compound & symmetry & system & method & remark & result \\
\hline
TiTeSe & Cm & - & LDA (VWN) & - & DOS near EF (about ±0.4 eV) 0.482 states/eV per atom \\
In2GaLaO6 & R-3 & - & optPBE-vdW & - & formation energy per atom -2.2 eV per atom \\
ZnSiN2 & I-42d & - & r2SCAN+D3(BJ) & doubtful: it includes the strain energy of another functional's geometry & formation energy per atom -1.0 eV per atom \\
LaYMn2Ru2P4 & C222 & - & HISS & - & calculated band gap Eg 0.0 eV \\
ordered SrMgSi0.25Ge0.75 & Pm & - & r2SCAN meta-GGA & doubtful: the gap is so narrow that the bands may be inverted & hole effective mass mh* harmonically averaged over directions 0.253 m_e \\
RuSrBa2S6 & R-3 & - & SCAN+rVV10 & not the ground state; doubtful: it includes the strain energy of another functional's geometry & formation energy per atom -1.4 eV per atom \\
HOF & P2_12_12_1 & at 3 GPa & HSE06+D3 & - & minimum optical phonon frequency ω_min at the Γ point (imaginary modes negative) 89.20 cm⁻¹ \\
CuNaC2 & P4/mmm & - & DFT (PBEsol) & doubtful & hole effective mass mh* harmonically averaged over directions 1.585 m_e \\